Compound & Symmetry & Case & Functional & Remark & ΔEf [eV/atom] \\
\hline
Ti2NbVSi4 & Pmmm & - & DFT (PBEsol) & - & -0.51 \\
HfZr4N5 & I4/mmm & - & HSE06 hybrid DFT & doubtful: it includes the strain energy of another functional's geometry & -1.89 \\
Ba2InTe4 & P21/m & - & optPBE-vdW & doubtful: it includes the strain energy of another functional's geometry & -1.17 \\
Ag4Ga3 & I4mm & - & r2SCAN meta-GGA & - & 0.07 \\
Zr3Ti3Sn2Ge & P-62m & - & PET-OMat-S (machine-learned potential) & - & -0.58 \\
BaZnGa2In & I-4m2 & - & DFT (PBEsol) & - & -0.40 \\
Mn5Fe & Cm & - & r²SCAN+rVV10 & doubtful: it includes the strain energy of another functional's geometry & 0.44 \\
BaNiGe2 & R-3m & - & MACE-MPA-0 (machine-learned potential) & - & -0.48 \\
NaCd2GaO4 & I-42m & - & r2SCAN meta-GGA & - & -1.62 \\
YO2 & P42/mnm & - & DFT (PBEsol) & - & -2.56 \\
YbH4P2 & I41/amd & - & MS0 & doubtful: it includes the strain energy of another functional's geometry & -0.43 \\
Bi2TaSbO8 & P2/c & - & SCAN+rVV10 & doubtful: it includes the strain energy of another functional's geometry & -1.75 \\
IrPt4Ag3 & P3m1 & - & DFT (PBEsol) & - & 0.10 \\
BaPdS3 & P63/mmc & - & DFT (PBEsol) & - & -0.99 \\
Ni3Bi & I4/mmm & - & HSE06 hybrid DFT & doubtful: it relaxed to a cell whose proportions differ from the given one's by over 8% & 0.13 \\
Hf2PdNi3Al2 & P3m1 & - & MACE-MPA-0 (machine-learned potential) & - & -0.68 \\
LiZrIrSi & F-43m & - & WC & - & -0.84 \\
VPdPt & Fddd & - & r²SCAN+SOC & doubtful: it includes the strain energy of another functional's geometry & -0.46 \\
Co2Ag2GaSb & P-6m2 & - & DFT (PBEsol) & - & 0.10 \\
Sn2HfS6 & - & 2D slab & DFT-LDA & doubtful: it includes the strain energy of another functional's geometry & -0.83 \\
ReNi5Al & P4/mmm & - & r2SCAN meta-GGA & - & 0.03 \\
Cs4SnPb3Br12 & I4/m & - & r2SCAN meta-GGA & - & -1.57 \\
La4RuAg3 & Pmm2 & - & SevenNet-l3i5 (machine-learned potential) & - & -0.29 \\
NbCoNO & P4/nmm & - & r2SCAN meta-GGA & - & -0.78 \\
CaCo2Pb2 & I4/mmm & - & DFT-LDA & doubtful: it includes the strain energy of another functional's geometry & 0.06 \\
Nb3C2 & P4/mbm & - & PET-MAD-S 1.6 (machine-learned potential) & - & -0.33 \\
Ba2MgSeO6 & Fm-3m & - & DFT (PBEsol) & - & -2.19 \\
CsRhS2 & R3m & - & HSE06 hybrid DFT & - & -0.88 \\
SrTl2As2 & R-3m & - & r2SCAN meta-GGA & - & -0.54 \\
Au2HgSiSeTe3 & P1 & - & DFT-LDA & doubtful: it includes the strain energy of another functional's geometry & 0.01 \\
Ga5P2AsSb2 & I-4m2 & - & DFT (PBEsol) & - & -0.22 \\
ZnSn3O4 & P4mm & - & r²SCAN+rVV10 & - & -1.38 \\